Simulation summary

ωB97M-V//ωB97X-D3(BJ) gives gaseous GaH(NH2)2 (name: diamidohydridogallium) (remark: not checked against measurements; the ion is at best metastable) an electron affinity (adiabatic) of -0.36 eV and a VDE (anion) of 0.51 eV.
r2SCAN-D4//ωB97X-D3(BJ) predicts that gaseous RuCpH (name: (cyclopentadienyl)hydridoruthenium) (remark: not checked against measurements; a ground state's spin is unsure) has an electron affinity (adiabatic) of 0.62 eV and a VDE (anion) of 0.83 eV.
ωB97M-V//ωB97X-D3(BJ) predicts that gaseous CH2BrCH2 (remark: not checked against measurements) has an adiabatic electron affinity EA_ad (anion fragments into a weakly bound complex) of 3.18 eV.
B2GP-PLYP-D3(BJ)//ωB97X-D3(BJ) predicts that gaseous TiO(OH) (name: hydroxooxotitanium) (remark: not checked against measurements; a ground state's spin is unsure) has an electron affinity (adiabatic) of 1.07 eV.
B2GP-PLYP-D3(BJ)//ωB97X-D3(BJ) predicts that gaseous SiHF2Br (name: bromodifluorosilane) (remark: not checked against measurements) has an electron affinity (adiabatic) of 0.08 eV and a VDE (anion) of 2.48 eV.
PBE0-D3(BJ)//ωB97X-D3(BJ) gives gaseous ZnH(NH2) (name: amidohydridozinc) (remark: not checked against measurements; more diffuse functions might bind the anion more; the ion is at best metastable) an electron affinity (adiabatic) of -0.30 eV and a VDE (anion) of 0.29 eV.
ωB97M-V//ωB97X-D3(BJ) gives gaseous MoO2Cl(OH2) (name: aquachlorodioxomolybdenum) (remark: not checked against measurements; a ground state's spin is unsure) an adiabatic electron affinity EA_ad (anion fragments into a weakly bound complex) of 2.00 eV.
ωB97M-V//ωB97X-D3(BJ) predicts that gaseous IrCp(C4H6) (name: (butadiene)(cyclopentadienyl)iridium) (remark: not checked against measurements; the ion is at best metastable) has an adiabatic EA with rearrangement of the anion of -0.70 eV and a vertical photodetachment energy of the anion in its rearranged form of 1.35 eV.
r2SCAN-D4//ωB97X-D3(BJ) predicts that gaseous Zr(NMe2)2(OH)2 (name: bis(dimethylamido)dihydroxozirconium) (remark: not checked against measurements; the ion is at best metastable) has an electron affinity (adiabatic) of -0.38 eV and a VDE (anion) of 0.63 eV.
ωB97M-V//ωB97X-D3(BJ) predicts that gaseous PCl(SMe) (name: chloro(methanethiolato)phosphorus) (remark: not checked against measurements) has an electron affinity (adiabatic) of 1.79 eV.
B2GP-PLYP-D3(BJ)//ωB97X-D3(BJ) gives gaseous CrOCl4 (name: tetrachlorooxochromium) (remark: not checked against measurements; spin-contaminated) an electron affinity (adiabatic) of 5.18 eV and a VDE (anion) of 6.04 eV.
B2GP-PLYP-D3(BJ)//ωB97X-D3(BJ) gives gaseous FeBr(CO)3 (name: bromotricarbonyliron) (remark: not checked against measurements; a ground state's spin is unsure; spin-contaminated) an electron affinity (adiabatic) of 2.04 eV.
r2SCAN-D4//ωB97X-D3(BJ) predicts that gaseous SOF (name: fluorooxosulfur) (remark: this method's mean absolute error is over its lab check's limit) has an electron affinity (adiabatic) of 1.16 eV.
ωB97M-V//ωB97X-D3(BJ) predicts that gaseous C5H5 (SMILES [C]1=CC=CC1) (remark: not checked against measurements) has an electron affinity (adiabatic) of 1.26 eV.
PBE0-D3(BJ)//ωB97X-D3(BJ) gives gaseous AlMe2(vinyl) (name: dimethyl(vinyl)aluminium) (remark: not checked against measurements; the ion is at best metastable) an electron affinity (adiabatic) of 0.12 eV and a VDE (anion) of 0.80 eV.
ωB97M-V//ωB97X-D3(BJ) gives gaseous InMe2(C2H4) (name: (ethylene)dimethylindium) (remark: not checked against measurements) an electron affinity (adiabatic) of 0.89 eV.
ωB97M-V//ωB97X-D3(BJ) gives gaseous SnCl3(thf) (name: trichloro(tetrahydrofuran)tin) (remark: not checked against measurements) an adiabatic electron affinity EA_ad (anion fragments into a weakly bound complex) of 3.79 eV.
ωB97M-V//ωB97X-D3(BJ) predicts that gaseous GaH3(thf) (name: trihydrido(tetrahydrofuran)gallium) (remark: not checked against measurements; the ion is at best metastable; a dipole-bound anion wouldn't show in this basis) has an adiabatic electron affinity EA_ad (anion fragments into a weakly bound complex) of -0.16 eV.
r2SCAN-D4//ωB97X-D3(BJ) gives gaseous Ru(EtCp)(dmpd) (name: (2,4-dimethylpentadienyl)(ethylcyclopentadienyl)ruthenium (DER)) (remark: not checked against measurements; the ion is at best metastable) an adiabatic EA with rearrangement of the anion of -0.38 eV and a vertical photodetachment energy of the anion in its rearranged form of 1.17 eV.
B2GP-PLYP-D3(BJ)//ωB97X-D3(BJ) predicts that gaseous C2F5CH=CH2 (name: 3,3,4,4,4-pentafluoro-1-butene) (remark: not checked against measurements; the ion is at best metastable; a dipole-bound anion wouldn't show in this basis) has an adiabatic electron affinity EA_ad (pronounced bond stretching in the anion) of -0.18 eV.
r2SCAN-D4//ωB97X-D3(BJ) predicts that gaseous C2HF5 (name: pentafluoroethane) (remark: not checked against measurements; the ion is at best metastable) has an adiabatic electron affinity EA_ad (pronounced bond stretching in the anion) of -0.59 eV and an anion vertical detachment energy (anion greatly stretched) of 2.45 eV.
PBE0-D3(BJ)//ωB97X-D3(BJ) gives gaseous Hf(NMe2)3(NEtMe) (name: tris(dimethylamido)(ethylmethylamido)hafnium) (remark: not checked against measurements; the ion is at best metastable) an electron affinity (adiabatic) of -0.66 eV and a VDE (anion) of 0.50 eV.
B2GP-PLYP-D3(BJ)//ωB97X-D3(BJ) gives gaseous SiMe(OH) (name: hydroxo(methyl)silicon) (remark: not checked against measurements; more diffuse functions might bind the anion more; the ion is at best metastable) an electron affinity (adiabatic) of 0.00 eV and a VDE (anion) of 0.10 eV.
CCSD(T)//ωB97X-D3(BJ) predicts that gaseous AlHF2 (name: difluorohydridoaluminium) (remark: not checked against measurements) has an electron affinity (adiabatic) of 0.49 eV and a VDE (anion) of 1.47 eV.
ωB97M-V//ωB97X-D3(BJ) predicts that gaseous NiCpF (name: (cyclopentadienyl)fluoronickel) (remark: not checked against measurements; the double hybrid and the other functionals disagree) has an electron affinity (adiabatic) of 1.23 eV.
r2SCAN-D4//ωB97X-D3(BJ) gives gaseous tBuI (name: tert-butyl iodide) (remark: not checked against measurements) an adiabatic electron affinity EA_ad (anion fragments into a weakly bound complex) of 1.13 eV and an anion VDE (anion is a weakly bound complex of fragments) of 2.74 eV.
CCSD(T)//ωB97X-D3(BJ) gives gaseous ZnH(NEtMe) (name: (ethylmethylamido)hydridozinc) (remark: not checked against measurements; the ion is at best metastable) an electron affinity (adiabatic) of -0.31 eV and a VDE (anion) of 0.55 eV.
B2GP-PLYP-D3(BJ)//ωB97X-D3(BJ) gives gaseous Ni(CO)3(N2) (name: tricarbonyl(dinitrogen)nickel) (remark: not checked against measurements; spin-contaminated) an adiabatic electron affinity EA_ad (anion fragments into a weakly bound complex) of 0.25 eV and an anion VDE (anion is a weakly bound complex of fragments) of 1.00 eV.
ωB97M-V//ωB97X-D3(BJ) predicts that gaseous RuI2 (name: ruthenium diiodide) (remark: not checked against measurements) has an electron affinity (adiabatic) of 3.15 eV.
PBE0-D3(BJ)//ωB97X-D3(BJ) gives gaseous C6H5Cl (name: chlorobenzene) (remark: not checked against measurements; the ion is at best metastable) an adiabatic electron affinity EA_ad (pronounced bond stretching in the anion) of -0.31 eV and an anion vertical detachment energy (anion greatly stretched) of 2.47 eV.
CCSD(T)//ωB97X-D3(BJ) predicts that gaseous SiHF2Cl (name: chlorodifluorosilane) (remark: the ion is at best metastable) has an electron affinity (adiabatic) of -0.26 eV.
ωB97M-V//ωB97X-D3(BJ) predicts that gaseous Zn(hmds) (name: (bis(trimethylsilyl)amido)zinc) (remark: not checked against measurements) has an electron affinity (adiabatic) of 1.80 eV.